DFT results

compound; symmetry; case; method; mean NN distance [Å]; slab thickness d between the centres of the outermost atoms [Å]; minimum distance between any two atoms [Å]
monoclinic Ge2 N4 Si1(010) surface; P21/m; 6.1 Å thick film; DFT-PBE; 1.735; 5.111; 1.631